{"formula": "lutetium copper silicide (LuCuSi)", "sg": "No. 194", "case": "(11-20) surface, t_film = 8.1 Å", "xc": "optB88-vdW", "work function [eV]": 4.09}
{"formula": "intermetallic Ba2Ag4InSn3", "sg": "No. 115", "case": "neutral In-on-Ba antisite (In_Ba), 30-atom simulation cell, with respect to the elemental phases", "xc": "SevenNet-0 (machine-learned potential)", "ΔE_f [eV]": 2.29}
{"formula": "rubidium niobium fluoride (Rb2NbF6)", "sg": "No. 164", "case": "Cl dopant on a F site (Cl_F), 1 in every 18 substituted", "xc": "DFT-r2SCAN", "energy of substitution [eV]": 2.27}
{"formula": "intermetallic CaMg5La2", "sg": "No. 12", "case": "neutral Mg vacancy (V_Mg) (next to 4 Ca and 8 Mg), 32-atom simulation cell, with respect to the elemental phases", "xc": "MACE-MPA-0 (machine-learned potential)", "remark": "doubtful: it relaxed to a cell whose proportions differ from the given one's by over 8%", "ΔE_f [eV]": 1.29}
{"formula": "intermetallic FeIr3Rh12", "sg": "No. 123", "case": "Ag dopant on a Rh site (Ag_Rh) (site 1 of 5), x_Ag = 8.33%", "xc": "DFT-r2SCAN", "lattice parameter a [Å]": 3.825, "c [Å]": 15.25, "doped-site bond distance d_avg, averaged over the 12 nearest neighbours [Å]": 2.726, "relative change in volume per atom [%]": 1.430}
{"formula": "intermetallic MgCo2Sn", "sg": "No. 123", "xc": "PBEsol+DMFT", "largest persistent d-electron local moment in the paramagnet [Bohr magnetons]": 0.236, "instantaneous d-shell moment (maximum over sites) [Bohr magnetons]": 1.337}
{"formula": "Ag1 Ba2 F2 Li1 Te2", "sg": "No. 115", "xc": "DFT-HSE06", "computed band gap E_g [eV]": 2.91}
{"formula": "ordered WVS2.5Te1.5", "sg": "No. 6", "case": "neutral W-on-vanadium antisite (W_V) (5-fold site), 24-atom simulation cell, with respect to the elemental phases", "xc": "rVV10", "ΔE_f [eV]": 0.40}
{"formula": "SrCaSSe", "sg": "R3m", "case": "neutral S-on-Se antisite, 28-atom cell", "xc": "DFT-r2SCAN", "mean outward relaxation of the nearest neighbours around the defect [Å]": -0.050, "greatest distance moved by any host atom [Å]": 0.056}
{"formula": "intermetallic PdAu3Ag5Sn3", "sg": "No. 156", "case": "neutral Pd vacancy (V_Pd), 48-atom simulation cell, with respect to the elemental phases", "xc": "SevenNet-l3i5 (machine-learned potential)", "ΔE_f [eV]": 0.81}
{"formula": "BaMg2MnSe4", "sg": "Cmcm", "case": "neutral Kr interstitial, 32-atom cell, from the pure elements", "xc": "DFT-r2SCAN", "ΔE_f [eV]": 2.79}
{"formula": "intermetallic Ti2WRu", "sg": "No. 123", "case": "neutral Ru-on-W antisite (Ru_W), 32-atom simulation cell", "xc": "DFT-r2SCAN", "electronic density of states near the Fermi level (within about 0.4 eV) [states/eV per atom]": 0.721}
{"formula": "(101) intermetallic Y3ScAg2 surface", "sg": "No. 123", "case": "t_film = 17.0 Å", "xc": "DFT-PBEsol", "electronic density of states near the Fermi level (within about 0.2 eV) [states/eV per atom]": 1.174}
{"formula": "hafnium diantimonide (HfSb2)", "sg": "No. 58", "case": "(010) surface, t_film = 3.7 Å", "xc": "DFT-r2SCAN", "electronic density of states near the Fermi level (within about 0.2 eV) [states/eV per atom]": 0.672}
{"formula": "Br3 Cl1 Cs2 F2 Ge1", "sg": "No. 42", "xc": "DFT-HSE06", "theoretical density [g/cc]": 3.650, "⟨d_NN⟩ [Å]": 2.510, "lattice parameter a [Å]": 10.50, "unit-cell parameter b [Å]": 10.51, "c [Å]": 10.74, "avg. NN distance (Cl) [Å]": 2.297}
{"formula": "As1 Ga3 P2", "sg": "No. 12", "xc": "RS-DDH", "computed maximum gap around the Fermi energy [eV]": 0.976, "computed electronic gap between occupied and empty levels [eV]": 0.976}